Computed values

PBEsol+D3(BJ) gives monoclinic AlGa$_{3}$Se$_{6}$ (#8) (remark: doubtful: it includes the strain energy of another functional's geometry) a mixing enthalpy with respect to I41md Ga$_{2}$Se$_{3}$ and I41md Al$_{2}$Se$_{3}$ of 3.104 meV atom⁻¹.